Calculated properties

Task: estimate the CCSD(T)//ωB97X-D3(BJ) result for gas-phase negative ion formation via e⁻ + AlClI → AlCl⁻ + I (remark: not checked against measurements).
Answer: 0 K thermochemical limit for the reaction 1.34 eV

Q: What does CCSD(T)//ωB97X-D3(BJ) give for the dissociative (e,2e) reaction of gas-phase TiH3(SH) leading to atomic H and rearranged TiH2(SH)⁺ (remark: not checked against measurements)?
A: The 0 K thermochemical limit for the reaction is 9.72 eV.